Calculated properties

Calculations on monoclinic ordered MgYRh2Sn0.5Si1.5 (C2/m, No. 12) with r2SCAN yield a calculated band gap of 0.00 eV. With LDA, we obtain for trigonal FeTaTe2 (P3m1, No. 156) (++− spin pattern) a magnetic moment per atom of 0.06 μB per atom. Calculations on trigonal AgCuF8Ti (P3m1, No. 156) (pressure: 16 GPa) with PBEsol yield an electron spin polarization in an energy window around E_F of -9.55 %. With r2SCAN, we obtain for triclinic Al5AsGaN5 (P1, No. 1) (ε_biax = +2.4% in the (001) plane) an E(ε) − E(0) of 12.67 meV atom⁻¹ and a mean biaxial stress (tension positive) of 6.789 GPa. Calculations on tetragonal Cu3Ge2O6Zn (P4mm, No. 99) (using the Ge2Sn3ZnO6 cell parameters) with rev-vdW-DF2 (remark: doubtful) yield a magnetic moment per atom of 0.05 μB per atom. Calculations on Hf4TiMo (Amm2) with OFR2 yield a calculated band gap of 0.00 eV. Calculations on hexagonal AlN3Ti4 (P63/mmc, No. 194) with optPBE-vdW yield a formation energy of -1.58 eV/atom. With PET-OMat-S (machine-learned potential), we obtain for tetragonal AlCoPt6 (P4/mmm, No. 123) a c44 of 93.20 GPa, a Poisson's ratio (Voigt–Reuss–Hill average) of 0.345, a polycrystalline P-wave velocity of 4.223 km/s, a transverse acoustic velocity v_T in polycrystalline form of 2.056 km/s and a Θ_D (elastic) of 279.8 K. With PET-OMAD-S (machine-learned potential), we obtain for ZrTa3Ga2 (Fmm2) (remark: without LO-TO splitting) a maximum zone-center phonon frequency (no LO-TO splitting) of 282 cm^-1. Calculations on orthorhombic Hf4Mn (Ibam, No. 72) with PET-OMat-S (machine-learned potential) (remark: without LO-TO splitting) yield a maximum zone-center phonon frequency (no LO-TO splitting) of 281 cm^-1. Calculations on ScZr2Ag3Al3 (Amm2) with r²SCAN+SOC yield a near-Fermi-level density of states (DOS, window half-width ≈ 0.2 eV) of 0.487 states/eV per atom. With SCAN, we obtain for tetragonal HgPb3Te4 (P4/mmm, No. 123) (pressure: 6 GPa) an average volume per atom of 29.3 Å^3/atom.